Computed values

Crystal	Method	Remark	log10 of the high-pressure-limit rate constant in s⁻¹ at 200 °C	log10 of the high-pressure-limit rate constant in s⁻¹ at 300 °C	log10 of the high-pressure-limit rate constant in s⁻¹ at 400 °C
the gas-phase reaction AlMe2(vinyl) → AlHMe2 + C2H2	transition-state theory on CCSD(T)//PBE0-D3(BJ)	not checked against measurements	-9.1	-5.2	-2.4
gas-phase reaction SnH3I → SnH2 + HI	transition-state theory on ωB97M-V//PBE0-D3(BJ)	not checked against measurements	-7.0	-3.3	-0.7
gas-phase reaction ZrCl3(O2CH) → ZrHCl3 + CO2	transition-state theory on r2SCAN-D4//PBE0-D3(BJ)	not checked against measurements; the saddle lies below the separated products	-5.2	-2.0	0.3
the gas-phase reaction SiCl3(NEtMe) → SiCl3(NHMe) + C2H4	transition-state theory on CCSD(T)//PBE0-D3(BJ)	not checked against measurements	-20.6	-14.6	-10.4
the gas-phase reaction BiH2(iPr) → BiH3 + propene	transition-state theory on r2SCAN-D4//ωB97M-V	not checked against measurements	-7.5	-3.8	-1.2
gas-phase reaction InMe2(NEt2) → InHMe2 + EtN=CHMe	transition-state theory on PBE0-D3(BJ)	not checked against measurements	-0.8	1.7	3.5
gas-phase reaction InCl2(NHMe) → InHCl2 + HN=CH2	transition-state theory on PBE0-D3(BJ)	not checked against measurements	-5.5	-2.3	0.0
gas-phase reaction Ga(NiPr2)3 → GaH(NiPr2)2 + iPrN=CMe2	transition-state theory on r2SCAN-D4//PBE0-D3(BJ)	not checked against measurements	-2.8	0.0	1.9